Task: estimate the r2SCAN+SOC result for TiTaWRu (P4mm).
Answer: density of electronic states g(E) within roughly 0.4 eV on either side of the Fermi level 0.542 states/eV per atom

Task: estimate the HISS result for the (100) Ta8Nb3 surface (C2/m) (7.7 Å film).
Answer: density of electronic states g(E) within roughly 0.2 eV on either side of the Fermi level 0.880 states/eV per atom

Q: What does GAM give for Ir2Co3Ag (Pmm2)?
A: The density of electronic states g(E) within roughly 0.4 eV on either side of the Fermi level is 1.194 states/eV per atom, the spin polarisation of the electronic states near the Fermi level is -45.22 % and the maximum spin magnetic moment on a single atom is 1.921 μB.

Task: estimate the r2SCAN result for a Li_i^{0} center in RbMgBO3 (P2_13) (24-atom cell).
Answer: total magnetic moment per cell 1 μB and maximum spin magnetic moment on a single atom 0.099 μB

Task: estimate the vdW-DF2 result for the (010) La4AuBr5 surface (C2/m) (8.1 Å film).
Answer: E_vac − EF 3.0 eV

Q: What does PBEsol give for Ti2Mo3 (C2/m)?
A: The density of electronic states g(E) within roughly 0.2 eV on either side of the Fermi level is 1.042 states/eV per atom.

Task: estimate the HISS result for the (110) Y5ScCu4 surface (P4/mmm) (7.3 Å film).
Answer: E_vac − EF 3.0 eV

Task: estimate the PBEsol result for a (100) film of NiS2 (about 9 Å thick).
Answer: density of electronic states g(E) within roughly 0.2 eV on either side of the Fermi level 0.719 states/eV per atom